Relaxed structures from a DFT study of these cases:
- Ni in place of one Si atom in the top plane of the Si/Ti-terminated TiSi(210) surface; axes b < c < a
- Ni in place of one Si atom 0.7 Å below the Si/Ti-terminated TiSi(210) surface; axes b < c < a
- Ni in place of one Si atom 3.4 Å below the Si/Ti-terminated TiSi(210) surface; axes b < c < a
- Ni in place of one Si atom 5.0 Å below the Si/Ti-terminated TiSi(210) surface; axes b < c < a

They can include metastable forms, forms that only their symmetry keeps from distorting, and reference structures, such as a clean host or a free molecule. Many lattices were held, and may come from another functional. Learned potentials proposed many of the starting structures, and made any amorphous part.

A slab (1 Ni, 39 Si and 40 Ti atoms), relaxed in rev-vdW-DF2 with the first 24 atoms held:
80
Lattice="10.9641 0 0 -4.5495 8.8918 0 0 0 24" pbc="T T F"
Si 2.249 3.132 5.5
Si 7.063 4.437 5.5
Si -0.026 7.578 5.5
Si 4.788 8.883 5.5
Ti 0.701 1.08 5.642
Ti 4.493 4.382 5.642
Ti -1.574 5.526 5.642
Ti 2.218 8.828 5.642
Ti 3.853 1.25 6.136
Ti 8.75 2.393 6.136
Ti 1.578 5.696 6.136
Ti 6.475 6.839 6.136
Si 6.18 2.338 6.278
Si 0.03 3.644 6.278
Si 3.905 6.785 6.278
Si -2.245 8.089 6.278
Si -0.157 1.901 7.926
Si 4.657 3.206 7.926
Si -2.432 6.347 7.926
Si 2.382 7.652 7.926
Ti 2.087 3.151 8.068
Ti 6.984 4.295 8.068
Ti -0.188 7.597 8.068
Ti 4.709 8.741 8.068
Ti 1.442 0.03 8.575
Ti 6.35 1.152 8.577
Ti -0.831 4.477 8.573
Ti 4.077 5.597 8.574
Si 3.77 1.112 8.696
Si 8.591 2.408 8.699
Si 1.497 5.559 8.697
Si 6.317 6.853 8.699
Si 8.407 0.681 10.367
Si 2.265 1.977 10.368
Si 6.137 5.124 10.367
Si -0.008 6.426 10.368
Ti -0.313 1.92 10.493
Ti 4.586 3.068 10.488
Ti -2.585 6.366 10.493
Ti 2.313 7.518 10.493
Ti 7.75 3.242 10.979
Ti 1.686 4.387 10.973
Ti 5.473 7.689 10.974
Ti -0.593 8.836 10.975
Si -0.882 4.325 11.137
Si 3.926 5.642 11.143
Si -3.161 8.768 11.14
Si 6.195 1.202 11.159
Si -0.133 0.772 12.757
Si 3.761 3.878 12.757
Si -2.404 5.22 12.757
Si 1.482 8.325 12.759
Ti 8.246 0.724 12.959
Ti 2.205 1.811 12.961
Ti 5.975 5.172 12.966
Ti -0.071 6.259 12.952
Ti -0.731 3.157 13.438
Ti 3.069 6.446 13.436
Ti -3.009 7.603 13.44
Ti 5.339 1.993 13.516
Si 7.641 3.171 13.543
Si 1.55 4.342 13.539
Si 5.363 7.606 13.543
Si -0.726 8.78 13.544
Ti -0.179 0.643 15.266
Ti 3.624 3.958 15.257
Ti -2.455 5.093 15.264
Ti 1.34 8.379 15.267
Si -0.948 7.169 15.43
Si 3.93 8.382 15.438
Si 1.338 2.729 15.457
Si 6.205 3.95 15.454
Ti 3.015 0.836 15.704
Ti 7.861 1.926 15.684
Ti 0.698 5.28 15.686
Ti 5.622 6.375 15.695
Ni 5.273 1.877 15.94
Si -0.913 3.183 16.1
Si 2.986 6.302 16.115
Si -3.177 7.649 16.111

A slab (1 Ni, 39 Si and 40 Ti atoms), relaxed in rev-vdW-DF2 with the first 24 atoms held:
80
Lattice="10.9641 0 0 -4.5495 8.8918 0 0 0 24" pbc="T T F"
Si 2.249 3.132 5.5
Si 7.063 4.437 5.5
Si -0.026 7.578 5.5
Si 4.788 8.883 5.5
Ti 0.701 1.08 5.642
Ti 4.493 4.382 5.642
Ti -1.574 5.526 5.642
Ti 2.218 8.828 5.642
Ti 3.853 1.25 6.136
Ti 8.75 2.393 6.136
Ti 1.578 5.696 6.136
Ti 6.475 6.839 6.136
Si 6.18 2.338 6.278
Si 0.03 3.644 6.278
Si 3.905 6.785 6.278
Si -2.245 8.089 6.278
Si -0.157 1.901 7.926
Si 4.657 3.206 7.926
Si -2.432 6.347 7.926
Si 2.382 7.652 7.926
Ti 2.087 3.151 8.068
Ti 6.984 4.295 8.068
Ti -0.188 7.597 8.068
Ti 4.709 8.741 8.068
Ti 1.445 0.03 8.574
Ti 6.352 1.151 8.573
Ti -0.833 4.474 8.575
Ti 4.075 5.597 8.574
Si 3.772 1.111 8.698
Si 8.591 2.409 8.698
Si 1.497 5.557 8.699
Si 6.318 6.855 8.7
Si 8.413 0.681 10.367
Si 2.265 1.979 10.366
Si 6.136 5.126 10.366
Si -0.006 6.426 10.363
Ti -0.313 1.927 10.493
Ti 4.587 3.069 10.494
Ti -2.584 6.367 10.498
Ti 2.318 7.514 10.49
Ti 7.749 3.246 10.977
Ti 1.682 4.385 10.98
Ti 5.473 7.688 10.977
Ti -0.59 8.833 10.981
Si 6.2 1.199 11.142
Si -0.885 4.33 11.147
Si 3.924 5.642 11.144
Si -3.159 8.772 11.134
Si -0.138 0.77 12.758
Si 3.748 3.885 12.758
Si -2.403 5.224 12.776
Si 1.488 8.336 12.76
Ti -0.066 6.269 12.95
Ti 8.248 0.723 12.962
Ti 2.194 1.823 12.958
Ti 5.971 5.164 12.96
Ti 5.347 2.01 13.436
Ti -0.726 3.151 13.434
Ti 3.068 6.447 13.444
Ti -3.035 7.619 13.414
Si 7.65 3.158 13.545
Si 5.36 7.604 13.547
Si 1.544 4.353 13.567
Si -0.724 8.78 13.553
Ni -0.98 7.157 15.221
Ti -0.156 0.626 15.276
Ti 3.637 3.918 15.268
Ti -2.439 5.116 15.299
Ti 1.319 8.344 15.278
Si 1.354 2.727 15.446
Si 6.218 3.923 15.44
Si 3.927 8.365 15.435
Ti 2.963 0.763 15.693
Ti 7.908 1.911 15.69
Ti 0.617 5.366 15.671
Ti 5.626 6.362 15.692
Si 5.264 1.835 16.097
Si -0.888 3.181 16.11
Si 2.99 6.277 16.106
Si -3.123 7.583 16.074

A slab (1 Ni, 39 Si and 40 Ti atoms), relaxed in rev-vdW-DF2 with the first 24 atoms held:
80
Lattice="10.9641 0 0 -4.5495 8.8918 0 0 0 24" pbc="T T F"
Si 2.249 3.132 5.5
Si 7.063 4.437 5.5
Si -0.026 7.578 5.5
Si 4.788 8.883 5.5
Ti 0.701 1.08 5.642
Ti 4.493 4.382 5.642
Ti -1.574 5.526 5.642
Ti 2.218 8.828 5.642
Ti 3.853 1.25 6.136
Ti 8.75 2.393 6.136
Ti 1.578 5.696 6.136
Ti 6.475 6.839 6.136
Si 6.18 2.338 6.278
Si 0.03 3.644 6.278
Si 3.905 6.785 6.278
Si -2.245 8.089 6.278
Si -0.157 1.901 7.926
Si 4.657 3.206 7.926
Si -2.432 6.347 7.926
Si 2.382 7.652 7.926
Ti 2.087 3.151 8.068
Ti 6.984 4.295 8.068
Ti -0.188 7.597 8.068
Ti 4.709 8.741 8.068
Ti 1.44 0.027 8.578
Ti 6.35 1.146 8.571
Ti -0.831 4.478 8.593
Ti 4.076 5.595 8.573
Si 3.772 1.113 8.697
Si 8.591 2.407 8.691
Si 1.496 5.559 8.699
Si 6.316 6.851 8.698
Si 8.418 0.681 10.364
Si 2.269 1.985 10.367
Si 6.156 5.133 10.381
Si -0.007 6.422 10.371
Ti -0.309 1.944 10.498
Ti 4.595 3.073 10.492
Ti -2.579 6.373 10.504
Ti 2.32 7.512 10.488
Ti 7.747 3.226 10.952
Ti 1.676 4.395 10.981
Ti 5.477 7.69 10.969
Ti -0.583 8.833 10.976
Si 6.202 1.197 11.139
Si 3.934 5.645 11.143
Si -3.15 8.779 11.143
Si -0.922 4.364 11.202
Si -0.125 0.771 12.749
Ni -2.407 5.164 12.743
Si 3.77 3.89 12.76
Si 1.496 8.329 12.758
Ti 8.261 0.735 12.952
Ti 2.208 1.829 12.964
Ti 5.999 5.189 12.962
Ti -0.083 6.264 12.972
Ti 5.389 2.024 13.446
Ti 3.094 6.462 13.447
Ti -2.977 7.571 13.423
Ti -0.686 3.136 13.455
Si 7.688 3.211 13.515
Si 1.567 4.364 13.546
Si 5.388 7.616 13.544
Si -0.706 8.815 13.54
Ti -2.415 5.126 15.2
Ti -0.161 0.662 15.262
Ti 3.649 3.945 15.271
Ti 1.38 8.397 15.269
Si 6.239 3.94 15.425
Si -0.905 7.21 15.433
Si 3.96 8.391 15.445
Si 1.364 2.75 15.456
Ti 3.004 0.863 15.699
Ti 7.933 1.94 15.659
Ti 0.724 5.302 15.696
Ti 5.65 6.379 15.686
Si 5.299 1.868 16.113
Si -0.879 3.222 16.111
Si 3.022 6.309 16.114
Si -3.154 7.661 16.09

A slab (1 Ni, 39 Si and 40 Ti atoms), relaxed in rev-vdW-DF2 with the first 24 atoms held:
80
Lattice="10.9641 0 0 -4.5495 8.8918 0 0 0 24" pbc="T T F"
Si 2.249 3.132 5.5
Si 7.063 4.437 5.5
Si -0.026 7.578 5.5
Si 4.788 8.883 5.5
Ti 0.701 1.08 5.642
Ti 4.493 4.382 5.642
Ti -1.574 5.526 5.642
Ti 2.218 8.828 5.642
Ti 3.853 1.25 6.136
Ti 8.75 2.393 6.136
Ti 1.578 5.696 6.136
Ti 6.475 6.839 6.136
Si 6.18 2.338 6.278
Si 0.03 3.644 6.278
Si 3.905 6.785 6.278
Si -2.245 8.089 6.278
Si -0.157 1.901 7.926
Si 4.657 3.206 7.926
Si -2.432 6.347 7.926
Si 2.382 7.652 7.926
Ti 2.087 3.151 8.068
Ti 6.984 4.295 8.068
Ti -0.188 7.597 8.068
Ti 4.709 8.741 8.068
Ti 1.453 0.037 8.571
Ti 6.356 1.153 8.579
Ti -0.827 4.484 8.572
Ti 4.073 5.6 8.604
Si 3.779 1.113 8.695
Si 8.597 2.413 8.7
Si 1.508 5.559 8.702
Si 6.325 6.852 8.7
Si 8.42 0.682 10.364
Si 2.277 1.985 10.37
Si 6.079 5.14 10.38
Si 0.002 6.43 10.368
Ti -0.302 1.92 10.494
Ti 4.606 3.044 10.486
Ti -2.592 6.36 10.493
Ti 2.362 7.482 10.507
Ti 7.757 3.257 10.975
Ti 1.723 4.412 10.972
Ti 5.483 7.694 10.971
Ti -0.574 8.845 10.971
Si -0.86 4.325 11.141
Si -3.144 8.774 11.139
Si 6.221 1.199 11.151
Ni 4.003 5.629 11.192
Si 3.776 3.947 12.706
Si -0.112 0.774 12.762
Si -2.38 5.224 12.759
Si 1.502 8.337 12.754
Ti 8.273 0.729 12.962
Ti 2.23 1.836 12.955
Ti 6.017 5.169 12.99
Ti -0.043 6.266 12.957
Ti 5.36 2.025 13.438
Ti -0.695 3.163 13.449
Ti 3.091 6.458 13.436
Ti -2.98 7.615 13.446
Si 7.671 3.163 13.548
Si 1.581 4.351 13.542
Si 5.381 7.603 13.527
Si -0.701 8.803 13.539
Ti 3.654 3.942 15.246
Ti -0.153 0.651 15.269
Ti -2.424 5.1 15.27
Ti 1.374 8.383 15.267
Si 1.366 2.746 15.438
Si 6.238 3.938 15.446
Si -0.912 7.193 15.445
Si 3.96 8.383 15.434
Ti 3.004 0.85 15.688
Ti 7.932 1.928 15.702
Ti 0.727 5.297 15.687
Ti 5.655 6.38 15.692
Si 5.302 1.855 16.11
Si -0.871 3.207 16.116
Si 3.026 6.299 16.116
Si -3.147 7.657 16.116
